amorphous InGaZnO4 (cooled at 3 K/ps), metal with a share of the trapped electrons at an O vacancy (charge 0) by r²SCAN ΔSCF (remark: not checked against measurements; a learned potential made the glass; some sites may ionize in a larger cell; some sites include a lasting rearrangement of the glass) -> average In 3d chemical shift at 18 indium sites from the mean indium binding energy in the defect-free film -0.36 eV, lowest In 3d chemical shift from the mean indium binding energy in the defect-free film (18 sites where the atom is indium) -0.81 eV, highest In 3d core-level shift among 18 In sites, relative to the mean In 3d binding energy of the defect-free film 0.00 eV, 1σ of the In 3d CLS (N = 18 sites with In as that atom) 0.28 eV, site-averaged In 3d CLS in 4-fold oxygen coordination (8 sites, site BE minus mean In BE in the defect-free film) -0.30 eV, site-averaged In 3d CLS in 5-fold oxygen coordination (8 sites, site BE minus mean In BE in the defect-free film) -0.44 eV
hydroxylated m-ZrO2(-111) (4.5 bridging OH nm⁻²), reaction OH* + aniline → NHPh* + H2O (surface group's replacement), 1.33 nm² cell by transition-state theory on r²SCAN+rVV10 (remark: not checked against measurements; the barrier may be largely the molecule's release from another site; the product isn't quite the equation's; the products lie above the transition state) -> log10 k (s⁻¹) for barrier crossing from the adsorbed state, 100 °C 10.7, log10 k (s⁻¹) for barrier crossing from the adsorbed state, 200 °C 11.1, log10 k (s⁻¹) for barrier crossing from the adsorbed state, 300 °C 11.3, log10 k (s⁻¹) for barrier crossing from the adsorbed state, 400 °C 11.5
stepped (000-1) surface of 4H-SiC (bilayer step height), all other surface sites capped by H, reaction SiH3* + H* → SiH2* + H2(g) (elimination from an adsorbed fragment; the group's H leaves with the other site's H) at two neighbouring atoms of a step's edge (Si-SiH3 and Si-H), 2.62 nm² cell by r²SCAN+rVV10 (remark: not checked against measurements) -> ΔE_rxn (separated products) 1.49 eV, E_rxn, adsorbed final state, no desorption 1.44 eV, desorption energy of the gas-phase product 0.05 eV
a-InGaZnO (In:Ga:Zn = 3:1:2), In atom (neighbours O at 2.12, 2.16, 2.19, 2.19, 2.32 and 2.37 Å; nearest metal Zn at 2.97 Å; 5.64 Å from the defect) at an O vacancy (charge +1; the missing O was bonded to 1 In, 1 Ga and 2 Zn; nearest metals Ga at 1.9 Å, Zn at 2.0 Å, Zn at 2.4 Å, In at 2.6 Å and In at 3.4 Å) by r2SCAN (remark: a learned potential made the glass; this form is never the stable one in HSE06) -> site-projected s spin magnetisation (PAW sphere) 0.002 electrons, α minus β p-electron population in the atom's PAW sphere 0.001 electrons, d-projected spin population within the atomic PAW sphere 0.001 electrons
ionizing electron collision that splits a free SI molecule to give I + S⁺ + 2e by PBE0-D3(BJ)//ωB97X-D3(BJ) (remark: not checked against measurements) -> thermodynamic threshold energy at 0 K 12.74 eV
Al(111) with 0.9 Cl per nm² on its terrace, etch step *Al + *Cl → AlCl(g) (the Al is an adatom, and takes Cl from the terrace), 1.10 nm² cell by rev-vdW-DF2//r²SCAN+rVV10 (remark: not checked against measurements) -> ΔE_rxn (to separated products) 1.04 eV, energy of reaction to the adsorbed products, desorption energy not included -0.04 eV, desorption energy of the volatile product 1.07 eV, reaction energy to the adsorbed product in its lowest form found -0.34 eV, negative of the adsorption energy of the gaseous product in its most stable adsorbed form found 1.38 eV
W (space group No. 229), isolated 1.83 nm thick (111) slab, 20 atomic layers by r2SCAN (remark: this method missed its lab check on elements' work functions) -> Φ 4.23 eV
As2Se3 (space group No. 12), F-on-Se substitution (FSe), on the 4i site with 3 As neighbours at a mean 2.64 Å by r²SCAN+rVV10 -> r_min(F–As), charge state q = +1 1.81 Å, displacement of F from the lattice site in charge state +1 0.85 Å, r_min(F–As), charge state q = -1 1.83 Å, displacement of F from the lattice site in charge state -1 1.03 Å